{"formula": "BeCd3O4", "sg": "I-42m", "xc": "DFT-PBEsol", "energy of formation [eV per atom]": -1.41}